Computed values

Compound & Space group & Case & Functional & Remark & Result \\
\hline
rhombohedral Bi2Se3 & R-3m & sheet, 3 layers & r²SCAN+D3(BJ) & - & direction-averaged hole mass m$_{h}$ (harmonic mean) 0.709 m_0 \\
rock-salt NaF & Fm-3m & - & DFT (PBE) & doubtful & direction-averaged hole mass m$_{h}$ (harmonic mean) 2.458 m_0 \\
W2Mo2S7Se & Pm & - & PBE+D3(BJ) & - & direction-averaged hole mass m$_{h}$ (harmonic mean) 0.700 m_0; VRH shear modulus G 45.73 GPa; E$_{VRH}$ 110.3 GPa; VRH Poisson's ratio 0.206 \\
BaSr2Ti3O9 & P3m1 & - & DFT-LDA & - & direction-averaged hole mass m$_{h}$ (harmonic mean) 1.337 m_0 \\
ordered Si$_{1.5}$Sn$_{0.5}$C & P321 & - & GLLB-SC & - & direction-averaged hole mass m$_{h}$ (harmonic mean) 0.330 m_0 \\
BaSrTa2N2O4 & I-42m & - & DFT (PBEsol) & - & direction-averaged hole mass m$_{h}$ (harmonic mean) 0.323 m_0 \\
Bi$_{4}$Sb$_{2}$TeS$_{8}$ & - & sheet & DFT (PBEsol) & - & direction-averaged hole mass m$_{h}$ (harmonic mean) 0.440 m_0; mixing energy relative to isostructural Bi$_{4}$Sb$_{2}$Te$_{9}$ and Bi$_{4}$Sb$_{2}$S$_{9}$ sheets 27.50 meV atom⁻¹ \\
HfSnS4 & Imma & - & DFT (PBE) & doubtful & direction-averaged hole mass m$_{h}$ (harmonic mean) 0.463 m_0 \\
Ti2Pt2GeSi & R3m & - & r²SCAN+rVV10+SOC & - & direction-averaged hole mass m$_{h}$ (harmonic mean) 0.654 m_0 \\
o-SiP$_{2}$ & Pbam & - & r²SCAN+D3(BJ) & - & direction-averaged hole mass m$_{h}$ (harmonic mean) 0.695 m_0 \\
ordered InSe$_{0.75}$S$_{0.25}$ & Cm & - & PBE+D3(BJ) & - & direction-averaged hole mass m$_{h}$ (harmonic mean) 0.146 m_0 \\
Zn$_{2}$CdSn$_{3}$O$_{6}$ & Cm & - & DFT (PBE) & - & direction-averaged hole mass m$_{h}$ (harmonic mean) 0.331 m_0; formation energy referenced to the Cm phases of CdSnO$_{2}$ and ZnSnO$_{2}$ 10.23 meV atom⁻¹ \\
LaYAg2W4O16 & C2 & - & DFT (PBEsol) & doubtful & direction-averaged hole mass m$_{h}$ (harmonic mean) 3.111 m_0 \\
Y2BiSb3O8Br2 & I4mm & - & r2SCAN meta-GGA & - & direction-averaged hole mass m$_{h}$ (harmonic mean) 0.963 m_0; formation energy referenced to the P4/mmm phases of YBi$_{2}$O$_{4}$Br and YSb$_{2}$O$_{4}$Br -10.20 meV atom⁻¹ \\
HfSnSi$_{2}$O$_{8}$ & Cm & - & DFT (PBE) & - & direction-averaged hole mass m$_{h}$ (harmonic mean) 4.146 m_0; highest phonon frequency at q = 0 for the cell used in the calculation 816.2 cm⁻¹ \\
ordered SnSe$_{1.25}$S$_{0.75}$ & Cm & sheet, 3-layer slab & PBE+D3(BJ) & doubtful & direction-averaged hole mass m$_{h}$ (harmonic mean) 0.507 m_0 \\